DFT results

Crystal & Symmetry & Case & Theory & Result \\
\hline
SmNaTe$_2$ & R$\bar{3}$m & - & hybrid DFT (HSE06) & magnetization M 1.25 μ_B/atom \\
GaAlCu$_2$O$_4$ & P2/m & superlattice with a 1 + 1 repeat & DFT (r2SCAN) & average electron effective mass 0.59 m_0 \\
LaCmCl$_6$ & P$\bar{6}$ & - & PBEsol+U & magnetization M 0.88 μ_B/atom \\
A15 V3Si & Pm-3n & - & TASK & DOS near E$_F$ (about ±0.4 eV) 1.126 states/eV per atom \\